Computed values

At the HSE06 hybrid DFT level, a (001) slab of Mn2Zn5 (t_film ≈ 10 Å, surface ∥ parent {11-23}_hex) (remark: not the ground state; doubtful) shows a vacuum work function of 3.80 eV.
According to r2SCAN+D3(BJ), the neutral platinum vacancy (VPt) in trigonal ZrTa2Pt2Se10 (space group #164) (calculated in a cell of 45 atoms) has an average nearest-neighbor outward relaxation at the defect site of -0.185 angstrom and a maximum atomic displacement in the host lattice of 0.541 angstrom.
At the DFT (PBEsol) level, neutral hydrogen at an interstitial site (H_{i}) in tetragonal PdCu2 (space group #139) (27-atom cell, Pd-rich growth conditions) shows an E_f of -0.05 eV.
At the SevenNet-l3i5 (machine-learned potential) level, the tetragonal Nb5Mo4Ru (110) surface (space group #123) (d_slab = 6.8 Å) shows a γ_surf of 2.12 J/m2.
At the DFT-LDA level, the tetragonal ScPt2Zn (110) surface (space group #123) (d_slab = 9.3 Å) shows a vacuum work function of 4.56 eV.
At the HSE06 hybrid DFT level, a gallium-on-tin substitution (GaSn) (site 1 of 2) in monoclinic Sn6AsTe3S2 (space group #12) (1-in-18 replacement) shows an electronic density of states near the Fermi level (within about 0.4 eV) of 0.290 states/eV per atom.
According to OFR2, a gold-on-nickel substitution (AuNi) in cubic ScNi4Ga (space group #216) (1-in-16 replacement) (remark: doubtful: it includes the strain energy of another functional's geometry) has a ΔE_sub of 0.48 eV.
At the HSE06 hybrid DFT level, the (100) surface of PdGeBi (space group C2/m) (8.8 Å film) shows a computed bandgap energy of 0.00 eV.
At the r2SCAN meta-GGA level, neutral lithium at an interstitial site (Li_{i}) in trigonal ordered K1.5Na0.5PO3F (space group #164) (pure-element reservoirs, 28-atom supercell) shows an E_f of 2.05 eV.
At the MS-PBEl level, the cubic Hf4AuS8 (001) surface (space group #216) (d_slab = 10.4 Å) (remark: doubtful: it includes the strain energy of another functional's geometry) shows a γ_surf of 0.21 J/m2.
At the DFT (PBEsol) level, a (001) slab of Ti5MoMn6 (slab thickness ca. 12 Å, Miller indices {110} in the underlying cubic lattice, Nb substitution at the outermost Ti positions) shows an electronic density of states near the Fermi level (within about 0.2 eV) of 0.842 states/eV per atom, an electron spin polarization in an energy window around EF of -21.92 % and a maximum spin magnetic moment on a single atom of 1.530 Bohr magnetons.
At the r2SCAN meta-GGA level, the (101) surface of Zr4NiGa (space group P4/mcc) (8.2 Å film) shows a vacuum work function of 3.59 eV.
At the HSE06 hybrid DFT level, an aluminum-on-indium substitution (AlIn) in hexagonal Zr2InN (space group #194) (1-in-8 replacement) shows a ΔE_sub of 0.06 eV.
According to MACE-MPA-0 (machine-learned potential), NbNi4 (space group Imma) has an E_form of -0.18 eV/atom.
According to MACE-MPA-0 (machine-learned potential), rhombohedral Pb2MgN6Ge6O6 (space group #148) has a highest Gamma-point phonon wavenumber of the calculated cell of 680.1 1/cm.
At the DFT (PBEsol) level, a (100) film of PtZn3 (about 8 Å thick, with Pd for the outermost Pt) (remark: doubtful) shows a vacuum work function of 4.56 eV.